| Crystal | Space group | Case | Method | Remark | Result |
|---|---|---|---|---|---|
| gaseous POCl3 | - | name: phosphoryl chloride | CCSD(T)//ωB97X-D3(BJ) | not checked against measurements | first vertical ionization energy 11.91 eV; adiabatic ionisation potential (AIP) 11.16 eV; EA_ad 1.54 eV; negative-ion vertical detachment energy 3.40 eV |
| CHCCHC* → 2 CHC* on O-precovered Ru(0001) (3.9 O/nm²) | - | supercell area of 1.02 nm² | rev-vdW-DF2 | the layer rearranges into a higher form than its reference, and a lower one may exist | C···C distance in the TS, breaking bond 1.98 Å; rigid-slab imaginary frequency at the first-order saddle point, given as a positive number 365 cm^-1; net Bader charge of the adsorbate at the transition state -1.18 e; E_ZPE(TS) − E_ZPE(IS) -0.12 eV |
| gallium-doped Al₀.₇₅Sc₀.₂₅N, hexagonal BN-like polymorph with planarity enforced, 33.3% cation-site doping | - | zero external stress, random alloy modelled by one Al₂₀Ga₁₆Sc₁₂N₄₈ SQS | HSE06 on r2SCAN+rVV10 geometries | not checked against measurements | ΔE relative to wurtzite 205.4 meV per formula unit |
| Al(111) + 4.8 Cl/nm² (adsorbed on the bare surface) | - | 0.83 nm² supercell | r2SCAN+rVV10 | a rebuilt layer, which a real surface needn't reach | average Bader atomic charge before the modification, for lifted surface Al bonded to 4 of the added Cl 0.01 e; mean Bader charge on the modified surface, lifted Al bonded to 4 added Cl 2.47 e |
| gaseous WOCl4⁺ | - | doublet, cation of: tetrachlorooxotungsten | ωB97X-D3(BJ) | - | Hirshfeld atomic charge of W 0.74 e; Hirshfeld atomic charge of O -0.15 e; minimum Hirshfeld atomic charge q(Cl) 0.07 e; most positive Cl net atomic charge by Hirshfeld partitioning 0.14 e; Hirshfeld spin density on W 0.01; Hirshfeld spin density on O 0.00 |
| hydrogenated amorphous silicon carbonitride (a-SiCN:H, 39 at.% H, Si₃₆N₂₂C₂₈H₅₄ cell) | - | reaction Si-H + CH3OH → Si-OCH3 + H2 of one molecule with one Si-H bond, mean value for 3 representative bonds | PBE0-D3(BJ) on r2SCAN+rVV10 geometries | barely checked against measurements; the glass is a bond-switching model; probably about 0.2 eV too low, to judge by coupled cluster on molecules | transition-state energy relative to the gas-phase molecule and pristine glass 1.47 eV; transition-state energy above the molecule's lowest state beside the bond 2.02 eV |
| α-Ga2O3 | R-3c | As on Ga's site, charge +2, no free-carrier scattering, 1e20 defects/cm³, averaged over directions | PBEsol (partly with r2SCAN force constants) + T-matrix and Boltzmann transport | the same calculation in r2SCAN missed its lab check on dopants that give free carriers; the defect's scattering is probably a little low | LTC at 300 K with the defect modelled solely by changes in interatomic force constants 14.4 W m-1 K-1 |
| heavily doped InAs (F-43m) with 1.56% substitution of As by Si ([Si] = 2.8×10²⁰ cm⁻³) | - | ordered neutral dopants, r2SCAN+rVV10 lattice parameters of the pristine host, spin-orbit coupling neglected | TASK on r2SCAN geometries | the same calculation in HSE06 missed its lab check | computed dopant-induced band-gap change ΔE_g between host-derived band edges -0.013 eV |
| amorphous In-Ga-Zn oxide (In:Ga:Zn = 5:1:3) | - | O atom (bonded to 2 In and 2 Zn at 1.96 to 2.18 Å), defect-free, quenched sample 2 | HSE06 on r2SCAN geometries | such values missed their lab check; a learned potential made the glass; the sign means little, as η is near 1 | C_Q(¹⁷O) 1.92 MHz |
| gaseous TiCl3Br | - | name: bromotrichlorotitanium | PBE0-D3(BJ)//ωB97X-D3(BJ) | - | first vertical ionization energy 10.91 eV |
| cubic BN (boron nitride) | F-43m | H-on-N substitution, charge state +2, free-carrier scattering neglected, defect concentration 1 × 10²⁰ cm⁻³, T = 300 K, RTA | HSE06 (partly with r2SCAN force constants) + T-matrix and Boltzmann transport | the same calculation in r2SCAN missed its lab check on dopants that give free carriers; the defect's scattering is probably a little low; from a small supercell, whose images affect the defect strongly; rough, as a distortion around the defect is nearly unstable | frequency at which the cumulative κ_L reaches 50% of its total 6.0 THz; phonon mean free path at 50% cumulative thermal conductivity 480 nm |
| polar orthorhombic (Pca21) ZrO2 with Ce on 12.5% of the cation sites, with the dopants clustered on neighbouring sites | - | stress-free, Zr28Ce4O64 cell, lowest unconstrained path found for polarization reversal in 32 formula units | r2SCAN+rVV10 | not checked against measurements | activation barrier for ferroelectric switching 20.5 meV per formula unit |